cubic Mg2La [Fd-3m] by GGA-PBEsol → softest optical mode frequency at q = 0 (negative if unstable) 59.21 cm-1
monoclinic ZrTi3Si4 [Cm], +2% uniaxial strain parallel to [100] by GGA-PBEsol → softest optical mode frequency at q = 0 (negative if unstable) 160.8 cm-1
orthorhombic Mg3ZnO4 [Pmm2], under 4 GPa pressure by GGA-PBEsol → softest optical mode frequency at q = 0 (negative if unstable) 84.11 cm-1, lattice thermal conductivity at 300 K, averaged over x, y and z 29.87 W/m-K, average lattice thermal conductivity of the isotopically pure crystal at 300 K 31.03 W/m-K
rhombohedral La2PtAu [R3m] by HSE → softest optical mode frequency at q = 0 (negative if unstable) 65.72 cm-1
rhombohedral Mg2HgZn2Se5 [R3m], +2% uniaxial strain parallel to [11-20] by GGA-PBEsol → softest optical mode frequency at q = 0 (negative if unstable) 20.18 cm-1
spinel Ni2GeO4, (001) in-plane biaxial strain of +2%, no out-of-plane cell relaxation by HSE → softest optical mode frequency at q = 0 (negative if unstable) 150.3 cm-1
trigonal TiMo2Si2C5 [P3m1] by MACE-MPA-0 (machine-learned potential) → softest optical mode frequency at q = 0 (negative if unstable) -77.82 cm-1
hexagonal BaMgOPo [P63mc] by r²SCAN → softest optical mode frequency at q = 0 (negative if unstable) 38.32 cm-1
tetragonal Nb3Te2 [I4/mmm], (001) in-plane biaxial strain of +2%, no out-of-plane cell relaxation by r2SCAN+D3(BJ) → softest optical mode frequency at q = 0 (negative if unstable) 42.68 cm-1
cubic Hf2WPt [Fm-3m] by GGA-PBEsol → softest optical mode frequency at q = 0 (negative if unstable) 134.4 cm-1, electron-phonon coupling parameter 0.105, mean free path of electrons at 300 K 23.16 nm
SnGeBi2Se5 [R3m] by r2SCAN+rVV10 → softest optical mode frequency at q = 0 (negative if unstable) 23.38 cm-1
orthorhombic Ga4PAsSb2 [Pmm2], +1.5% uniaxial strain parallel to [010] by SevenNet-0+D3(BJ) (machine-learned potential) → softest optical mode frequency at q = 0 (negative if unstable) 50.11 cm-1